Simulation summary

RPBE//rev-vdW-DF2 gives AlH(CH3)(a) → AlH(a) + CH3(a), RuAl(110), Al/Ru termination an activation energy from the adsorbed reactant of 1.87 eV.
PBEsol ΔSCF on r²SCAN geometries gives a vacant O site complexed with substitutional P on the Si site in Hf1 O4 Si1 (I4_1/amd) (charge +1, atom: O with 1 P at 1.60 Å and 2 Hf at 2.27 Å, 1.6 Å from the defect) (remark: such values missed their lab check) an O 1s core-electron binding energy shift (ΔCEBE) relative to the pristine lattice of 0.60 eV.
DFT (r2SCAN) predicts that Pca2₁ ZrO2 with La on 9.38% and V on 9.38% of the cation sites (0 GPa, Zr26La3V3O64 quasirandom supercell, single configuration) (remark: not checked against measurements; the polar phase is strongly distorted; uncertain, as one strain is very soft) has a bulk modulus K (VRH) of 134 GPa and a Hill average of the shear modulus, μH of 52 GPa.
DFT-PBEsol predicts that diffusive transport of gallium along the Cu(111)/TiN(111) coincidence interface (TiN terminated by N) (surface cell ratio 4:3, misorientation 30°, ε1 = -2.4% and ε2 = -2.4% in TiN) (remark: the same calculation in r2SCAN missed its lab check; an idealized interface) has an Em(Ga_Cu–V_Cu) along [-101] of 0.81 eV and an Em(Ga_Cu–V_Cu) along [1-21] of 0.81 eV.
HSE06 on r²SCAN geometries predicts that an In atom (with a share of the trapped electrons; neighbours O at 2.20, 2.20, 2.25, 2.29 and 2.37 Å; nearest metal In at 2.78 Å; 3.38 Å from the defect) at interstitial H (charge -1; as a hydroxyl; nearest metals In at 2.4 Å, Ga at 2.5 Å, In at 2.8 Å, In at 2.8 Å and In at 3.2 Å) in amorphous In-Ga-Zn oxide (In:Ga:Zn = 2:1:1) (remark: such values missed their lab check, which had only other elements; a learned potential made the glass; it may ionize in a larger cell; metals trap two of the electrons, and in HSE06 such forms are almost never as stable as charge +1; includes a lasting rearrangement of the glass) has a ¹¹⁵In NQCC (C_Q) of -331 MHz and an asymmetry ηQ of the quadrupole coupling tensor of 0.53.
rev-vdW-DF2//r²SCAN+rVV10 gives the reaction GeH3Cl(g) → GeH3* + Cl* (dissociative adsorption) at two bonded surface atoms (bare Ge and bare Ge) on otherwise hydrogen-terminated Ge(110) surface (1.36 nm² supercell) (remark: not checked against measurements) a pre-reaction adsorption energy, negative when bound of -0.38 eV and a reaction energy relative to the separated reactants of -1.62 eV.
r²SCAN on r²SCAN+rVV10 geometries predicts that intact adsorbed tricarbonyl(1,3-cyclohexadiene)ruthenium on pristine copper (111) substrate (θ = 1.14 nm⁻²) (remark: partly dissociated, with a bond stretched by over 18%; at best metastable, as a reacted form is lower) has a work function Φ of the adsorbate/substrate system of 4.25 eV.
hybrid DFT (HSE06) predicts that substitutional Hf on the Al site complexed with substitutional Ga on the Al site in theta-Al2O3 (charge 0, spin 1/2, on the Al site with 4 O at a mean 1.77 Å and the Al site with 6 O at a mean 1.93 Å, about C1 symmetry, nucleus: O with 2 Al at 1.76 to 1.80 Å and 1 Ga at 1.87 Å, 3.24 Å from the atom with the most spin) (remark: this charge is never the stable one) has a ¹⁷O A-tensor eigenvalue of smallest magnitude of -129 MHz, a ¹⁷O principal hyperfine coupling constant (middle by magnitude) of -129 MHz, a largest-magnitude principal value of the ¹⁷O hyperfine tensor of -177 MHz and a core spin-polarisation contribution to A_iso(¹⁷O) of 10.5 MHz.
r²SCAN+rVV10 gives HCl-adsorbed anatase TiO2(001) (5.5 HCl/nm², initially bare) (1.28 nm² supercell) (remark: a rebuilt layer, which a real surface needn't reach; from a provisional projection; the starting surface has a lower form) an initial mean ICOHP of the O–Ti back bonds that survive modification, for surface O that ends up lifted and bonded to 2 added H of -7.91 eV and a post-modification average ICOHP of the intact back-bonds to Ti from a raised surface O coordinated to 2 added H of -2.93 eV.
DFT (r2SCAN) predicts that an O atom (bonded to 2 In and 2 Zn; 3.87 Å from the defect) at an O vacancy (charge +2; the missing O was bonded to 1 In, 1 Ga and 1 Zn; nearest metals In at 2.2 Å, Ga at 2.5 Å, Zn at 2.7 Å, Zn at 2.7 Å and In at 3.5 Å) in amorphous mixed oxide of indium, gallium and zinc in the atomic proportions 3:2:1 (remark: such values missed their lab check; a learned potential made the glass) has a ¹⁷O quadrupolar coupling constant C_Q of -3.10 MHz and an asymmetry ηQ of the quadrupole coupling tensor of 0.34.
r²SCAN+rVV10 predicts that the reaction Ge-Se + HCl → Ge-Cl + H-Se of one molecule with one Ge-Se bond in GeSe2 in the amorphous state (in the activated complex for reaction at Ge in 4-fold Se coordination, cleaving a typical 2.38 Å bond to Se that links 2 Ge at an angle of 80°) (remark: a learned potential made the glass; the highest of 2 saddles) has a net atomic charge on the attacked Ge (Bader) of 1.09 e, a leaving Se Bader charge of -0.24 e, a net atomic charge of the molecule's Cl from Bader analysis of -0.62 e and a QTAIM charge of the transferred H atom of 0.12 e.
harmonic transition-state theory on optB88-vdW//rev-vdW-DF2 gives the reaction CH2CHCH* → C2H2* + CH2* on Co/Si-terminated CoSi2(110) (remark: the same calculation in rev-vdW-DF2 missed its lab check on barriers) a 200 °C forward rate constant, log10(k/s⁻¹) of 0.0, a 300 °C forward rate constant, log10(k/s⁻¹) of 2.3, a 400 °C forward rate constant, log10(k/s⁻¹) of 4.0 and a log10 kb (s⁻¹ per site, unit coverages) at 300 °C of 1.7.
PBE0-D3(BJ)//ωB97X-D3(BJ) gives the gas-phase reaction SiH2I2 + CH3CH(CH3)OH → SiHI2OCH(CH3)2 + H2 a H(products) − H(reactants) at 298 K of -97.3 kJ mol⁻¹.
rev-vdW-DF2 predicts that the step in which adsorbed WO2(C2H5)Cl and adsorbed H react to give adsorbed WO2Cl and adsorbed C2H6 on W(110) has a length of the breaking W-C bond in the transition state of 2.35 Å, a dTS(C-H), forming bond of 1.56 Å, an absolute value of the transition-state imaginary frequency, frozen slab of 890 1/cm, a Bader charge on the adsorbate in the transition state (net) of -1.64 e and a zero-point vibrational energy correction to the forward reaction barrier of -0.03 eV.
r²SCAN+rVV10 predicts that the etch step *Ga + *NH + HF(g) + HF(g) → *Ga-F + *NH-H + HF(g) (HF splitting its H-F bond over Ga and NH, with a second HF as the proton's relay) on GaN(10-10), with one NH2 on each top Ga and one H on each top N (0.99 nm² cell) (remark: not checked against measurements; other bonds change too) has a ΔE (separated reactants → separated products) of -0.46 eV.
hybrid DFT (HSE06) predicts that a Si dangling bond (backed by three N) with added Br near the interface of Si3N4 on the polar faces of GaN (1.0 Å into the amorphous Si3N4 from interface 2, the N face, (000-1), of GaN against Si3N4) (remark: one site in one model; shallow levels aren't counted; a lower structure may be missing; the passivant doesn't stay bonded at the defect; the defect moves or rebonds away from this site; a nearby site is lower; a lower state of another sort isn't counted; its rebonding leaves an atom further out short of a bond) has a preferred charge state in the p-type limit (Fermi level at the GaN VBM) of 2 e and a stable charge q at the GaN conduction-band edge Fermi level position of 0.00 e.
ωB97X-D3(BJ) predicts that the reaction GeCl4(g) + Si2Cl6(g) → GeCl3SiCl3(g) + SiCl4(g) has a R_Ge–Cl (reacting bond in reactant 1) of 2.11 Å, a Ge-Cl Mayer BO (reacting bond, reactant 1) of 1.12, a q(Ge) (Hirshfeld, reactant 1) of 0.42 e, a length of the reacting Si–Si bond in the second reactant of 2.31 Å, a second-reactant Si–Si Mayer bond order for the bond that reacts of 0.90 and a q(Si) (Hirshfeld, reacting atom of reactant 2) of 0.24 e.
CCSD(T)//ωB97X-D3(BJ) predicts that SiCl(CH3)3 + GeH2 → CH3Si(CH3)2GeH2Cl (insertion, gas phase) has a H(products) − H(reactants) at 298 K of -136.7 kJ mol⁻¹.
rev-vdW-DF2//r²SCAN+rVV10 predicts that the reaction Te(C2H5)2(g) → TeC2H5* + C2H5* (dissociative adsorption; TeC2H5 goes to the As atom and C2H5 to the Al atom) at two bonded surface atoms (bare Al and bare As) on pristine (110) facet of AlAs (cell area 1.36 nm²) (remark: r2SCAN+rVV10 missed its lab check on barriers) has an activation energy Ea measured from the adsorbed state of 1.46 eV, a TS energy relative to isolated reactants of 0.00 eV and an Ea,rev of 1.56 eV.
DD-PBE0 on HSE06 geometries predicts that N on O's site next to N on O's site in rutile SnO2 (P42/mnm) (charge 0, spin 1, about C2h symmetry, nucleus: O with 3 Sn at 2.06 to 2.07 Å, 2.93 Å from the atom with the most spin, mean of 4 alike) has a ¹⁷O Fermi contact term of -1.29 MHz, an axial component of the ¹⁷O hyperfine tensor, (A∥ − A_iso)/2 of -1.25 MHz, a nuclear quadrupole coupling constant of ¹⁷O of 6.47 MHz and a spin-up minus spin-down electron count in the atom's Voronoi cell of 0.012 electrons.
DFT (r2SCAN) predicts that an O atom (neighbours Ga at 1.88 Å (which has 5 O), Ga at 1.92 Å (5 O), Ga at 1.92 Å (5 O)) in a-InGaO (In:Ga = 1:5) (defect-free, melt-quenched sample 7) (remark: not checked against measurements; a learned potential made the glass) has an O 1s binding energy shift in the initial-state approximation, relative to the O mean in the pristine film of -0.46 eV.
r²SCAN+rVV10 predicts that a surface Cl atom (bonded to Al of the adsorbate; 0.9 Å above the adsorbate-free surface's top heavy atom) beside reacted Al(NMe2)3 (turned into C6H18AlClN3 (with Cl from the slab, on Si)) on silicon (100) surface in the 2×1 reconstruction with one chlorine atom bonded to each dimer atom (θ = 0.85 nm⁻²) (remark: other products may be lower) has an interatomic distance of the Cl-Al bond (substrate to adsorbate) of 2.16 Å.
DFT (r2SCAN) gives an unsupported nanowire of diameter 0.56 nm with its axis along [111], made of Os1 Si1 (Pm-3m) (10 atoms/cell, cell formula Os5Si5, 300 K, I ∥ wire axis) (remark: not checked against measurements; partly reconstructed from the ideal cut; magnetic here, unlike the bulk, perhaps spuriously; its moments gain little, and may vanish with more k-points) a ballistic conductance at E − EF = -0.2 eV of 2.82 G₀, a ballistic conductance at E − EF = -0.1 eV of 2.30 G₀, a ballistic conductance at E − EF = +0.1 eV of 1.76 G₀ and a ballistic conductance at E − EF = +0.2 eV of 2.83 G₀.
transition-state theory with Eckart tunneling on ωB97M-V//ωB97X-D3(BJ) gives the gas-phase reaction YCl3 + HCOOH → Y(HCOO)Cl2 + HCl (remark: this method missed its lab check on rates; in ωB97M-V at 300 °C it's limited by collisions, so only an upper bound; overstated, as the saddle lies below the reactants) a decadic logarithm of the fraction of reactive collisions in the infinite-pressure limit at 100 °C of 0.0, a decadic logarithm of the fraction of reactive collisions in the infinite-pressure limit at 200 °C of 0.0, a decadic logarithm of the fraction of reactive collisions in the infinite-pressure limit at 300 °C of 0.0 and a decadic logarithm of the fraction of reactive collisions in the infinite-pressure limit at 400 °C of -0.1.